[r2SCAN+U] Bi2FeGaO6 in P21/c: electron effective mass mn* (density of states) = 7.1 m₀, effective density of states in the conduction band at 300 K = 4.8e+20 cm^-3, spacing of the two lowest conduction bands in the spin channel of the CBM = 0.00 eV, hole mass = 2.0 m₀, hole DOS effective mass = 4.4 m₀, Nv at 300 K = 2.3e+20 cm^-3
[r2SCAN+rVV10] Cs2CoNbS4 in P-1: electron effective mass mn* (density of states) = 2.9 m₀, effective density of states in the conduction band at 300 K = 1.2e+20 cm^-3, spacing of the two lowest conduction bands in the spin channel of the CBM = 0.00 eV, opposite-spin CB edge relative to the overall CB minimum = 0.45 eV, hole mass = 4.4 m₀, hole DOS effective mass = 4.3 m₀
[r2SCAN+U] MnScWO₆ in P4₂nm: electron effective mass mn* (density of states) = 20 m₀, effective density of states in the conduction band at 300 K = 2.2e+21 cm^-3, spacing of the two lowest conduction bands in the spin channel of the CBM = 0.00 eV, hole mass = 6.1 m₀, hole DOS effective mass = 5.5 m₀, Nv at 300 K = 3.2e+20 cm^-3
[r2SCAN+U] Mn₅Si₃O₁₂ in I4₁/a: electron effective mass mn* (density of states) = 4.5 m₀, effective density of states in the conduction band at 300 K = 2.4e+20 cm^-3, spacing of the two lowest conduction bands in the spin channel of the CBM = 0.00 eV, opposite-spin CB edge relative to the overall CB minimum = 1.83 eV, hole mass = 18 m₀, hole DOS effective mass = 6.1 m₀
[r2SCAN+rVV10] CuN₂F₂ in C2/m: electron effective mass mn* (density of states) = 31 m₀, effective density of states in the conduction band at 300 K = 4.3e+21 cm^-3, spacing of the two lowest conduction bands in the spin channel of the CBM = 0.21 eV, hole mass = 10 m₀, mh* (∥ layers) = 6.7 m₀, hole DOS effective mass = 10 m₀
[r2SCAN+rVV10] MgSnTe₂ in P3m1: electron effective mass mn* (density of states) = 0.99 m₀, effective density of states in the conduction band at 300 K = 2.5e+19 cm^-3, CB1–CB2 separation = 0.70 eV, hole mass = 0.66 m₀, hole DOS effective mass = 2.6 m₀, Nv at 300 K = 1e+20 cm^-3
[r2SCAN+U] Ni2MnV3(PO4)6 in P1: electron effective mass mn* (density of states) = 8.0 m₀, effective density of states in the conduction band at 300 K = 5.7e+20 cm^-3, spacing of the two lowest conduction bands in the spin channel of the CBM = 0.01 eV, opposite-spin CB edge relative to the overall CB minimum = 0.95 eV, hole mass = 17 m₀, hole DOS effective mass = 7.8 m₀
[r2SCAN+rVV10] C₄H₁₄B₅NO₁₁ in P1̄: electron effective mass mn* (density of states) = 0.92 m₀, effective density of states in the conduction band at 300 K = 2.2e+19 cm^-3, CB1–CB2 separation = 0.95 eV, hole mass = 41 m₀, hole DOS effective mass = 15 m₀, Nv at 300 K = 1.5e+21 cm^-3
[r2SCAN+rVV10] Rb₃YU₂Te₆ in C2/m: electron effective mass mn* (density of states) = 0.76 m₀, effective density of states in the conduction band at 300 K = 1.7e+19 cm^-3, spacing of the two lowest conduction bands in the spin channel of the CBM = 0.22 eV, opposite-spin CB edge relative to the overall CB minimum = 0.29 eV, hole mass = 7.5 m₀, hole DOS effective mass = 9.0 m₀
[r2SCAN+rVV10] BaCu₂Te₂Se₆ in P1̄: electron effective mass mn* (density of states) = 1.3 m₀, effective density of states in the conduction band at 300 K = 3.8e+19 cm^-3, CB1–CB2 separation = 0.46 eV, hole mass = 0.32 m₀, hole DOS effective mass = 0.86 m₀, Nv at 300 K = 2e+19 cm^-3
[r2SCAN+rVV10] Cs₂PbCl₃F in Immm: electron effective mass mn* (density of states) = 1.1 m₀, effective density of states in the conduction band at 300 K = 2.9e+19 cm^-3, CB1–CB2 separation = 0.09 eV, hole mass = 0.45 m₀, hole DOS effective mass = 1.2 m₀, Nv at 300 K = 3.5e+19 cm^-3
[r²SCAN] Sr₂NpTiO₆ in C2/m: electron effective mass mn* (density of states) = 3.8 m₀, effective density of states in the conduction band at 300 K = 1.9e+20 cm^-3, spacing of the two lowest conduction bands in the spin channel of the CBM = 0.04 eV, hole mass = 9.5 m₀, hole DOS effective mass = 14 m₀, Nv at 300 K = 1.3e+21 cm^-3
[r2SCAN+U+rVV10] Fe₂CrCl₈ in Cm: electron effective mass mn* (density of states) = 12 m₀, effective density of states in the conduction band at 300 K = 9.8e+20 cm^-3, spacing of the two lowest conduction bands in the spin channel of the CBM = 0.00 eV, opposite-spin CB edge relative to the overall CB minimum = 1.96 eV, hole mass = 12 m₀, hole DOS effective mass = 8.4 m₀
[r²SCAN] Li3Sm2DySe6 in C2/m: electron effective mass mn* (density of states) = 1.1 m₀, effective density of states in the conduction band at 300 K = 3e+19 cm^-3, CB1–CB2 separation = 0.54 eV, hole mass = 0.76 m₀, hole DOS effective mass = 1.9 m₀, Nv at 300 K = 6.4e+19 cm^-3
[r2SCAN+U] Li₂RaMnV₂O₈ in P3̄: electron effective mass mn* (density of states) = 11 m₀, effective density of states in the conduction band at 300 K = 9.4e+20 cm^-3, spacing of the two lowest conduction bands in the spin channel of the CBM = 0.01 eV, hole mass = 12 m₀, hole DOS effective mass = 9.2 m₀, Nv at 300 K = 7e+20 cm^-3
[r2SCAN+U] Ti₂O₃ in Cm: electron effective mass mn* (density of states) = 2.7 m₀, effective density of states in the conduction band at 300 K = 1.1e+20 cm^-3, spacing of the two lowest conduction bands in the spin channel of the CBM = 0.22 eV, hole mass = 6.6 m₀, hole DOS effective mass = 9.0 m₀, Nv at 300 K = 6.7e+20 cm^-3
[r²SCAN] TlHF3 in C2/c: electron effective mass mn* (density of states) = 3.7 m₀, effective density of states in the conduction band at 300 K = 1.8e+20 cm^-3, CB1–CB2 separation = 1.25 eV, hole mass = 1.6 m₀, hole DOS effective mass = 1.9 m₀, Nv at 300 K = 6.6e+19 cm^-3
[r²SCAN] CaZrO₃ in I4/mcm: electron effective mass mn* (density of states) = 2.0 m₀, effective density of states in the conduction band at 300 K = 7.1e+19 cm^-3, CB1–CB2 separation = 0.00 eV, hole mass = 1.3 m₀, hole DOS effective mass = 6.0 m₀, Nv at 300 K = 3.6e+20 cm^-3
[r2SCAN+rVV10] CsAu₃Se₂ in P3̄m1: electron effective mass mn* (density of states) = 0.73 m₀, effective density of states in the conduction band at 300 K = 1.6e+19 cm^-3, CB1–CB2 separation = 0.72 eV, hole mass = 0.59 m₀, hole DOS effective mass = 1.1 m₀, Nv at 300 K = 2.8e+19 cm^-3
[r2SCAN+rVV10] GaAlTe₃ in Cc: electron effective mass mn* (density of states) = 0.40 m₀, effective density of states in the conduction band at 300 K = 6.4e+18 cm^-3, CB1–CB2 separation = 0.43 eV, hole mass = 0.56 m₀, hole DOS effective mass = 1.1 m₀, Nv at 300 K = 3e+19 cm^-3
[r2SCAN+rVV10] WMo₂Te₂Se₄ in P3m1: electron effective mass mn* (density of states) = 1.6 m₀, effective density of states in the conduction band at 300 K = 4.9e+19 cm^-3, CB1–CB2 separation = 0.26 eV, hole mass = 1.1 m₀, hole DOS effective mass = 3.1 m₀, Nv at 300 K = 1.4e+20 cm^-3
[r2SCAN+rVV10] CsRbGeOSeS in C2/m: electron effective mass mn* (density of states) = 0.43 m₀, effective density of states in the conduction band at 300 K = 7.1e+18 cm^-3, CB1–CB2 separation = 1.37 eV, hole mass = 5.0 m₀, hole DOS effective mass = 7.3 m₀, Nv at 300 K = 4.9e+20 cm^-3
[r2SCAN+U] PbMgCoF₆ in P3̄1c: electron effective mass mn* (density of states) = 26 m₀, effective density of states in the conduction band at 300 K = 3.3e+21 cm^-3, spacing of the two lowest conduction bands in the spin channel of the CBM = 0.00 eV, opposite-spin CB edge relative to the overall CB minimum = 0.57 eV, hole mass = 4.6 m₀, hole DOS effective mass = 3.9 m₀
[r2SCAN+rVV10] C₁₅H₁₆N₂O₆ in P2₁: electron effective mass mn* (density of states) = 8.4 m₀, effective density of states in the conduction band at 300 K = 6.1e+20 cm^-3, CB1–CB2 separation = 0.00 eV, hole mass = 25 m₀, hole DOS effective mass = 17 m₀, Nv at 300 K = 1.7e+21 cm^-3